DFT results

Within RPBE//rev-vdW-DF2, the reaction Ru(Me-amd)2(CO)2* → Ru(Me-amd)2(CO)* + CO* on Ru/Si-terminated CsCl-type RuSi(110) (Me-amd: N,N'-dimethylacetamidinate) (remark: this method puts whole depositions too far uphill) is found to have a reaction energy E_rxn, non-interacting separate adsorbates of -0.98 eV.

Substitutional Cu solute on the Co site at the core of a basal-slip ⟨a⟩ edge dislocation in cobalt metal (No. 194) (Burgers vector 1/3⟨11-20⟩, line along ⟨1-100⟩, glide plane (0001), one defect per 8.7 Å of line) was studied in RPBE, where its d_NN(Cu) in the bulk equals 2.52 angstrom, its q_Löwdin(Cu), bulk equals 0.40 e and its Hirshfeld-projected atomic moment of copper at a bulk site, away from the dislocation equals 0.11 μ_B.

Within rev-vdW-DF2 on r²SCAN+rVV10 geometries, lone antimony adatom on suspended monolayer graphene with a single C vacancy whose 3 bordering atoms are all nitrogen substitutionals (remark: not checked against measurements; assumes that the spin changes freely) is found to have an out-of-plane migration barrier through the layer from the landing site of 4.53 eV.

An In atom (bonded to 6 O; 3.65 Å from the defect) at an O vacancy (charge 0; the missing O was bonded to 2 Ga and 1 Zn; nearest metals Ga at 1.3 Å, Zn at 1.9 Å, Ga at 2.5 Å, Ga at 3.1 Å and Zn at 3.4 Å) in am-InGaZnO4 was studied in HSE06 on r²SCAN geometries (remark: such values missed their lab check, which had only other elements; a learned potential made the glass), where its nuclear quadrupole interaction constant C_Q(¹¹⁵In) equals 250 MHz.

Within transition-state theory on optB88-vdW//r²SCAN+rVV10, MoCl5 adsorbed on a full inhibitor layer of butanethiol (bound by BuSH → C4H9S* + ½ H2; 5.9 per nm²) on bare Mo(110) (1.54 nm² cell, gas at 10 Pa) (remark: not checked against measurements; each molecule is taken to wait as the bound ion; it binds more strongly between the inhibitors; the adsorbed precursor is ionized, so this holds only at about one per cell; with estimated vibrations) is found to have a log10(equilibrium coverage) of the molecularly adsorbed species at 400 °C, as a fraction of sites and with reactions neglected of -2.4.

Within hybrid DFT (HSE06), an Au interstitial in monoclinic hafnium(IV) oxide (charge +2, spin 1/2, about Ci symmetry, nucleus: Au with 4 O at 2.09 to 2.10 Å and 2 Hf at 2.61 Å, part of the defect and with the most spin) (remark: transition-metal guests' couplings missed their lab check; this charge is never the stable one; the orbital term is left out, and may be large) is found to have a ¹⁹⁷Au isotropic hyperfine coupling constant of -239 MHz and a dipolar part T of the ¹⁹⁷Au hyperfine coupling (A∥ = a_iso + 2T) of -21.9 MHz.

Within LAK on r²SCAN geometries, an O atom (bonded to 3 In and 1 Zn; 2.89 Å from the defect) at an O vacancy holding two H (charge 0; as two H on metals; the missing O was bonded to 2 In and 2 Zn; nearest metals In at 2.2 Å, In at 2.2 Å, Zn at 2.6 Å, Zn at 3.1 Å and In at 3.7 Å) in amorphous In-Ga-Zn oxide (In:Ga:Zn = 2:1:2) (remark: such values missed their lab check; a learned potential made the glass) is found to have an electric quadrupole coupling constant C_Q of the O-17 nucleus of -3.16 MHz.

a (001)-oriented TiO2/SiO2 superlattice in the rutile structure (7 and 1 cation planes in turn, stress-free, space group C2/m) was studied in DD-PBE0 on r²SCAN+rVV10 geometries (remark: not checked against measurements), where its calculated VBM–CBM gap equals 3.0 eV.

Ge on Zr's site in monoclinic ZrO2 (P21/c) (charge -1, spin 1/2, about C1 symmetry, nucleus: Zr with 7 O at 2.04 to 2.28 Å, 3.65 Å from the atom with the most spin) was studied in hybrid DFT (HSE06) (remark: this charge is never the stable one; the isotropic part is numerically unsure by about 3 MHz; the isotropic part lacks core polarization), where its zirconium-91 principal hyperfine coupling (smallest in magnitude) equals -5.25 MHz, its intermediate-magnitude principal value of the ⁹¹Zr hyperfine tensor equals -5.87 MHz and its zirconium-91 principal hyperfine coupling (largest in magnitude) equals -9.86 MHz.

the gas-phase dissociation n-C4H10 → CH3CHCH2CH3 + H (parent molecule: butane) was studied in PBE0-D3(BJ)//ωB97X-D3(BJ) (remark: not checked against measurements), where its ΔE_diss(0 K) equals 3.97 eV.

The reaction [CH3O3S]* + Hf(NMe2)4 → NMe2* + [CH3O3S]Hf(NMe2)3 (Hf(NMe2)4 = tetrakis(dimethylamido)hafnium) at a full inhibitor layer of methanesulfonic acid (bound by MeSO3H + OH* → CH3SO3* + H2O; 3.4 per nm²) on a-SiO2 slab with 4.1 surface OH per nm² (1.45 nm² cell, gas at 10 Pa) was studied in transition-state theory on HSE06-D3(BJ)//r²SCAN+rVV10 (remark: not checked against measurements; one patch of a glass that a learned potential made; the separated products may be too high; the slab has a lower form; with estimated vibrations), where its Arrhenius activation energy for product desorption into the gas phase at 250 °C equals 0.91 eV and its log10 of the desorption rate constant of the gaseous product in s⁻¹ at 250 °C equals 12.3.

the gas-phase ion-pair formation e⁻ + GeCl2(PMe3) → GeCl(PMe3)⁺ + Cl⁻ + e⁻ was studied in r²SCAN-D4//ωB97X-D3(BJ) (remark: not checked against measurements), where its 0 K thermochemical limit for the reaction equals 6.53 eV.

the gas-phase dissociative ionization e⁻ + InH2(iPr) → InH(iPr) + H⁺ + 2 e⁻ was studied in CCSD(T)//ωB97X-D3(BJ) (remark: not checked against measurements), where its 0 K thermochemical limit for the reaction equals 16.58 eV.

the Σ33 (441)[1-10] symmetric tilt grain boundary in rock-salt MgO was studied in hybrid DFT (HSE06) (remark: not checked against measurements), where its grain boundary energy per unit area equals 2.216 J m-2.

Within r²SCAN+rVV10, polar orthorhombic (Pca21) HfO2 with Y on 6.25% of the cation sites and F on 3.12% of the anion sites (stress-free, one quasi-random Hf30Y2O62F2 cell) is found to have a Z*(Y), mean of 3.96 e, a Z*(Hf), mean of 5.17 e, a Z*(O), mean of -2.58 e and a Z*(F), mean of -1.55 e.

Within CCSD(T)//ωB97X-D3(BJ), the gas-phase ion-pair formation e⁻ + SO2F2 → SOF2⁺ + O⁻ + e⁻ (remark: not checked against measurements) is found to have a 0 K thermochemical limit for the reaction of 14.98 eV.